Formula & Case & Method & Remark & Result \\
\hline
amorphous In-Ga oxide (In:Ga = 3:1) & O atom (bonded to 2 In and 1 Ga; 2.89 Å from the defect) at interstitial H (charge +1; as a hydroxyl; nearest metals In at 2.7 Å, In at 2.8 Å, In at 2.8 Å, Ga at 3.0 Å and In at 3.2 Å) & DFT (r2SCAN) & not checked against measurements; a learned potential made the glass; includes a lasting rearrangement of the glass; without the cell's charged background, about 0.2 eV higher per unit of positive charge; with the core hole its sign may differ & initial-state O 1s binding-energy shift (relative to its element's mean in the defect-free film) -0.09 eV; initial-state O 1s binding-energy shift (relative to the same atom without the defect) 0.08 eV \\
amorphous In-Zn oxide (In:Zn = 2:1) & O atom (neighbours Zn at 1.94 Å (which has 4 O), Zn at 2.05 Å (4 O), In at 2.16 Å (6 O), In at 2.33 Å (6 O)), defect-free, quenched sample 1 & DFT (r2SCAN) & not checked against measurements; a learned potential made the glass & initial-state O 1s binding-energy shift (relative to its element's mean in the defect-free film) 0.21 eV \\